DFT results

amorphous SiO₂/HfO₂ gate stack with 50% Be–50% Yb oxide dipole layer; r2SCAN (remark: a learned potential made the glass); threshold voltage shift ΔVth: 0.026 V; thickness added by the inserted layer: 1.78 angstrom; energy per cation with respect to the bulk crystalline oxide: 0.292 eV
amorphous SiO2/HfO2 with an oxide layer of 50% Ba and 50% Y; r2SCAN (remark: a learned potential made the glass); threshold voltage shift ΔVth: -1.09 V; thickness added by the inserted layer: 2.86 angstrom; energy per cation with respect to the bulk crystalline oxide: -0.833 eV
amorphous SiO₂/HfO₂ gate stack with 50% Ce–50% Dy oxide dipole layer; r2SCAN (remark: a learned potential made the glass); threshold voltage shift ΔVth: -0.493 V; thickness added by the inserted layer: 2.77 angstrom; energy per cation with respect to the bulk crystalline oxide: 0.264 eV
amorphous SiO₂/HfO₂ gate stack with 75% Dy–25% P oxide dipole layer; r2SCAN (remark: a learned potential made the glass); threshold voltage shift ΔVth: -0.384 V; thickness added by the inserted layer: 2.86 angstrom; energy per cation with respect to the bulk crystalline oxide: -0.375 eV
amorphous SiO₂/HfO₂ gate stack with 50% Na–50% W oxide dipole layer; r2SCAN (remark: a learned potential made the glass); threshold voltage shift ΔVth: -0.954 V; thickness added by the inserted layer: 3.00 angstrom; energy per cation with respect to the bulk crystalline oxide: -0.891 eV
amorphous SiO₂/HfO₂ gate stack with 75% Zr–25% Sc oxide dipole layer; r2SCAN (remark: a learned potential made the glass); threshold voltage shift ΔVth: -0.095 V; thickness added by the inserted layer: 2.51 angstrom; energy per cation with respect to the bulk crystalline oxide: 0.353 eV
amorphous SiO₂/HfO₂ gate stack with 50% Ga–50% Y oxide dipole layer; r2SCAN (remark: a learned potential made the glass); threshold voltage shift ΔVth: -0.249 V; thickness added by the inserted layer: 2.28 angstrom; energy per cation with respect to the bulk crystalline oxide: 0.092 eV
amorphous SiO₂/HfO₂ gate stack with 50% In–50% Lu oxide dipole layer; r2SCAN (remark: a learned potential made the glass); threshold voltage shift ΔVth: -0.132 V; thickness added by the inserted layer: 2.45 angstrom; energy per cation with respect to the bulk crystalline oxide: 0.283 eV
amorphous SiO₂/HfO₂ gate stack with 75% Tb–25% Sr oxide dipole layer; r2SCAN (remark: a learned potential made the glass); threshold voltage shift ΔVth: -0.628 V; thickness added by the inserted layer: 2.59 angstrom; energy per cation with respect to the bulk crystalline oxide: -0.351 eV
amorphous SiO₂/HfO₂ gate stack with 75% Mo–25% Sr oxide dipole layer; r2SCAN (remark: a learned potential made the glass); threshold voltage shift ΔVth: -0.410 V; thickness added by the inserted layer: 4.03 angstrom; energy per cation with respect to the bulk crystalline oxide: -0.687 eV
amorphous SiO₂/HfO₂ gate stack with 50% Gd–50% La oxide dipole layer; r2SCAN (remark: a learned potential made the glass); threshold voltage shift ΔVth: -0.617 V; thickness added by the inserted layer: 2.79 angstrom; energy per cation with respect to the bulk crystalline oxide: -0.343 eV
amorphous SiO₂/HfO₂ gate stack with 50% B–50% C oxide dipole layer; r2SCAN (remark: a learned potential made the glass); threshold voltage shift ΔVth: -0.397 V; thickness added by the inserted layer: 3.07 angstrom; energy per cation with respect to the bulk crystalline oxide: 0.017 eV
amorphous SiO₂/HfO₂ gate stack with 75% Al–25% Sr oxide dipole layer; r2SCAN (remark: a learned potential made the glass); threshold voltage shift ΔVth: -0.218 V; thickness added by the inserted layer: 2.09 angstrom; energy per cation with respect to the bulk crystalline oxide: -0.109 eV
amorphous SiO₂/HfO₂ gate stack with 50% Al–50% Sn oxide dipole layer; r2SCAN (remark: a learned potential made the glass); threshold voltage shift ΔVth: 0.034 V; thickness added by the inserted layer: 2.37 angstrom; energy per cation with respect to the bulk crystalline oxide: 0.635 eV
amorphous SiO₂/HfO₂ gate stack with 50% C–50% Ga oxide dipole layer; r2SCAN (remark: a learned potential made the glass); threshold voltage shift ΔVth: -0.178 V; thickness added by the inserted layer: 2.95 angstrom; energy per cation with respect to the bulk crystalline oxide: 0.204 eV
amorphous SiO₂/HfO₂ gate stack with 50% Ba–50% Ho oxide dipole layer; r2SCAN (remark: a learned potential made the glass); threshold voltage shift ΔVth: -0.842 V; thickness added by the inserted layer: 2.82 angstrom; energy per cation with respect to the bulk crystalline oxide: -0.800 eV
amorphous SiO₂/HfO₂ gate stack with 50% Nd–50% W oxide dipole layer; r2SCAN (remark: a learned potential made the glass); threshold voltage shift ΔVth: -0.322 V; thickness added by the inserted layer: 3.54 angstrom; energy per cation with respect to the bulk crystalline oxide: -0.326 eV
amorphous SiO2/HfO2 with an oxide layer of 75% Ag and 25% Li; r2SCAN (remark: a learned potential made the glass); threshold voltage shift ΔVth: -1.07 V; thickness added by the inserted layer: 1.72 angstrom; energy per cation with respect to the bulk crystalline oxide: -0.175 eV
amorphous SiO₂/HfO₂ gate stack with 50% W–50% Yb oxide dipole layer; r2SCAN (remark: a learned potential made the glass); threshold voltage shift ΔVth: 0.062 V; thickness added by the inserted layer: 3.41 angstrom; energy per cation with respect to the bulk crystalline oxide: 0.032 eV
amorphous SiO₂/HfO₂ gate stack with 75% Te–25% B oxide dipole layer; r2SCAN (remark: a learned potential made the glass); threshold voltage shift ΔVth: -0.722 V; thickness added by the inserted layer: 3.26 angstrom; energy per cation with respect to the bulk crystalline oxide: -0.168 eV
amorphous SiO₂/HfO₂ gate stack with 75% Lu–25% Y oxide dipole layer; r2SCAN (remark: a learned potential made the glass); threshold voltage shift ΔVth: -0.186 V; thickness added by the inserted layer: 2.49 angstrom; energy per cation with respect to the bulk crystalline oxide: 0.111 eV
amorphous SiO₂/HfO₂ gate stack with 50% Be–50% W oxide dipole layer; r2SCAN (remark: a learned potential made the glass); threshold voltage shift ΔVth: 0.001 V; thickness added by the inserted layer: 2.77 angstrom; energy per cation with respect to the bulk crystalline oxide: 0.319 eV
amorphous SiO₂/HfO₂ gate stack with 75% Ge–25% Ag oxide dipole layer; r2SCAN (remark: a learned potential made the glass); threshold voltage shift ΔVth: -0.447 V; thickness added by the inserted layer: 2.49 angstrom; energy per cation with respect to the bulk crystalline oxide: 0.193 eV
amorphous SiO₂/HfO₂ gate stack with 75% Mg–25% Ca oxide dipole layer; r2SCAN (remark: a learned potential made the glass); threshold voltage shift ΔVth: -0.391 V; thickness added by the inserted layer: 1.64 angstrom; energy per cation with respect to the bulk crystalline oxide: -0.111 eV
a-SiO₂/bismuth oxide/a-HfO₂ heterostructure; r2SCAN (remark: a learned potential made the glass); threshold voltage shift ΔVth: -0.673 V; thickness added by the inserted layer: 3.15 angstrom; energy per cation with respect to the bulk crystalline oxide: -0.387 eV
amorphous SiO₂/HfO₂ gate stack with 50% Ba–50% Mg oxide dipole layer; r2SCAN (remark: a learned potential made the glass); threshold voltage shift ΔVth: -0.983 V; thickness added by the inserted layer: 2.30 angstrom; energy per cation with respect to the bulk crystalline oxide: -0.790 eV
amorphous SiO₂/HfO₂ gate stack with 50% Be–50% Nd oxide dipole layer; r2SCAN (remark: a learned potential made the glass); threshold voltage shift ΔVth: -0.224 V; thickness added by the inserted layer: 1.89 angstrom; energy per cation with respect to the bulk crystalline oxide: -0.080 eV
a-SiO₂/neodymium oxide/a-HfO₂ heterostructure; r2SCAN (remark: a learned potential made the glass); threshold voltage shift ΔVth: -0.508 V; thickness added by the inserted layer: 2.70 angstrom; energy per cation with respect to the bulk crystalline oxide: -0.358 eV
amorphous SiO₂/HfO₂ gate stack with 50% Ca–50% La oxide dipole layer; r2SCAN (remark: a learned potential made the glass); threshold voltage shift ΔVth: -0.722 V; thickness added by the inserted layer: 2.47 angstrom; energy per cation with respect to the bulk crystalline oxide: -0.635 eV
amorphous SiO₂/HfO₂ gate stack with 75% Ac–25% Ta oxide dipole layer; r2SCAN (remark: a learned potential made the glass); threshold voltage shift ΔVth: -0.488 V; thickness added by the inserted layer: 3.31 angstrom; energy per cation with respect to the bulk crystalline oxide: -0.589 eV
amorphous SiO₂/HfO₂ gate stack with 75% Ta–25% In oxide dipole layer; r2SCAN (remark: a learned potential made the glass); threshold voltage shift ΔVth: -0.148 V; thickness added by the inserted layer: 3.12 angstrom; energy per cation with respect to the bulk crystalline oxide: 0.258 eV